ScOCl (Pmmn): calculated and measured properties

Formation energy: calculated: r²SCAN -3.272 eV/atom; rVV10 -3.17 eV/atom; rev-vdW-DF2 -3.156 eV/atom; vdW-DF3-opt2 -3.188 eV/atom; HSE06+D3 -3.224 eV/atom; optB86b-vdW -3.179 eV/atom; r²SCAN+D3(BJ) -3.324 eV/atom; r²SCAN+D4 -3.324 eV/atom; r²SCAN+rVV10 -3.326 eV/atom; SevenNet-l3i5+D3(BJ) (machine-learned potential) -3.054 eV/atom | lab: -957.3 kJ/mol, or -3.307 eV/atom (formation enthalpy, 298 K)